Computed values

According to DFT-LDA, a (110)-oriented surface of Ir2ZnAl in Fm-3m (film thickness 8.5 Å) (remark: doubtful: it includes the strain energy of another functional's geometry) has an E_surf of 2.5 J/m^2.
At the GGA-PBEsol level, a (100)-oriented surface of matlockite-type BaFI in P4/nmm (film thickness 6.9 Å) shows an E_surf of 0.4 J/m^2.
At the GGA-PBEsol level, a (001)-oriented surface of AgAuTe in C2/m (film thickness 11.1 Å) shows an E_surf of 0.4 J/m^2.
At the r²SCAN level, the (010) surface of HgZnS2 in Cm (9.8 Å film) shows an E_surf of 0.4 J/m^2.